First-principles data

At the r2SCAN on HSE06 geometries level, an aluminum-for-tin substitution complexed with an antimony-for-tin substitution in tetragonal rutile SnO2 (charge +1, spin 1/2, about C1 symmetry) shows a net spin on all the Al atoms of -0.01 electrons, a net spin on all the O atoms of 1.03 electrons, a net spin on all the Sb atoms of 0.00 electrons and a net spin on all the Sn atoms of -0.02 electrons.
At the DD-PBE0 on HSE06 geometries level, a germanium-for-aluminum substitution complexed with a hafnium-for-aluminum substitution in AlN (charge +1, spin 1/2, about C1 symmetry) (remark: this charge is never the stable one) shows a net spin on all the Al atoms of 0.14 electrons, a net spin on all the Ge atoms of 0.23 electrons, a net spin on all the Hf atoms of 0.19 electrons and a net spin on all the N atoms of 0.44 electrons.
At the r2SCAN on HSE06 geometries level, N on O's site next to Zr on Al's site in alpha-Al2O3 (R-3c) (charge -1, spin 1/2, about C1 symmetry) shows a net spin on all the Al atoms of 0.04 electrons, a net spin on all the N atoms of -0.01 electrons, a net spin on all the O atoms of 0.28 electrons and a net spin on all the Zr atoms of 0.69 electrons.